Calculated properties

Calculations on a Tc-for-Ti substitution (Tc_Ti) in rutile TiO2 (space group P4_2/mnm, #136) (charge 0, spin 3/2, about D2h symmetry, nucleus: Ti with 6 O at 1.93 to 2.00 Å, 2.98 Å from the atom with the most spin, mean of 2 alike) with HSE (remark: hardly checked against measurements for such a metal) yield an isotropic ⁴⁷Ti hyperfine coupling a of -2.43 MHz and an axial ⁴⁷Ti hyperfine coupling b (A∥ = a + 2b) of -0.18 MHz.

With r2SCAN on HSE06 geometries, we obtain for the vacancy–Ti complex (V_O–Ti_Hf) in ferroelectric orthorhombic HfO2 (charge -1, spin 1/2, on the O site with 4 Hf at a mean 2.18 Å, about C1 symmetry, nucleus: Ti with 6 O at 1.99 to 2.56 Å, part of the defect and with the most spin) (remark: transition-metal guests' couplings missed their lab check; much of the isotropic part may be the PAW potential's error; the electron may be partly the host's own; the orbital term is left out, and may be large; in a test radical the isotropic part was over 25% off the all-electron value) an isotropic ⁴⁷Ti hyperfine coupling a of 13.2 MHz.

With DD-PBE0 on HSE06 geometries, we obtain for the Ti–Ge complex (Ti_Ga–Ge_Ga) in beta-Ga2O3 (charge +1, spin 1/2, on the Ga site with 4 O at a mean 1.84 Å and the Ga site with 6 O at a mean 2.00 Å, about C1 symmetry, nucleus: Ti with 6 O at 1.96 to 2.13 Å, part of the defect and with the most spin) (remark: transition-metal guests' couplings missed their lab check; much of the isotropic part may be the PAW potential's error; the orbital term is left out, and may be large) an isotropic ⁴⁷Ti hyperfine coupling a of 43.2 MHz.

Calculations on As on Si's site next to Ti on Si's site in 4H-SiC (space group P63mc) (4H polytype, charge 0, spin 1/2, on the hexagonal site of Si and the quasi-cubic site of Si, about Cs symmetry, nucleus: Ti with 4 C at 2.01 to 2.13 Å, part of the defect and with the most spin) with PBEsol on HSE06 geometries (remark: transition-metal guests' couplings missed their lab check; much of the isotropic part may be the PAW potential's error; the orbital term is left out, and may be large) yield an isotropic ⁴⁷Ti hyperfine coupling a of 17.7 MHz.

With PBEsol on HSE06 geometries, we obtain for Al on Si's site next to Ti on Hf's site in HfSiO4 (space group I41/amd) (charge 0, spin 1/2, about Cs symmetry, nucleus: Ti with 8 O at 1.93 to 2.31 Å, part of the defect, 2.12 Å from the atom with the most spin) (remark: transition-metal guests' couplings missed their lab check) an isotropic ⁴⁷Ti hyperfine coupling a of 1.59 MHz and an axial ⁴⁷Ti hyperfine coupling b (A∥ = a + 2b) of -0.09 MHz.

With r2SCAN on HSE06 geometries, we obtain for the Ti–Be complex (Ti_Al–Be_Al) in AlN (charge -1, spin 1/2, about Cs symmetry, nucleus: Ti with 5 N at 1.91 to 2.74 Å, part of the defect and with the most spin) (remark: transition-metal guests' couplings missed their lab check; much of the isotropic part may be the PAW potential's error; the orbital term is left out, and may be large; in a test radical the isotropic part was over 25% off the all-electron value) an isotropic ⁴⁷Ti hyperfine coupling a of 26.8 MHz.